First-principles data

When O-deficient site (V_O) with added N close to the a-HfO2/a-In2O3 interface (5.4 Å into the a-HfO2 from interface 1) is calculated with HSE (remark: one site in one model; shallow levels aren't counted; the defect moves or rebonds away from this site; includes a wider rearrangement of the stack), the stable charge state at the VBM of amorphous In2O3 is 4 e and the stable charge state with the Fermi level at the conduction band minimum of a-In2O3 is -1 e.